Computed values

Formula  Space group  Case  Theory  Defect formation energy [eV]
Ge5Si2C9  Pm, monoclinic  neutral carbon-site vacancy (site 1 of 9), 32-atom cell, chemical potentials of the pure elements  DFT (PBEsol)  0.4
HfGe3O8  C2/m, monoclinic  neutral hydrogen in an interstitial position, 36-atom cell, chemical potentials of the pure elements  DFT (PBEsol)  1.0